First-principles data

r²SCAN+rVV10 with HSE06 band edges predicts that MgS(100) (Fm-3m)/ScN(100) (Fm-3m) has an Ev(MgS) - Ev(ScN) of -1.22 eV and an Ec(MgS) - Ec(ScN) of 1.69 eV.

r²SCAN+rVV10 gives Pbam Y4C5(100) on Cmcm ZrGe2(010) a work of separation of 1.97 J/m², a minimum interfacial distance of 2.62 Å and a work function of Y₄C₅ minus that of ZrGe₂ of -0.242 eV.

r²SCAN+rVV10 gives P63/mmc Ru(10-10) on Cmc21 SrBi2Ta2O9(110) a minimum interfacial distance of 2.04 Å and an interfacial dipole of 0.648 eV.

r²SCAN+rVV10 predicts that Im-3m Na(110) on I41md TaAs(103), fit 2 has a work of separation of 1.15 J/m², a minimum interfacial distance of 2.88 Å and a work function of Na minus that of TaAs of -1.94 eV.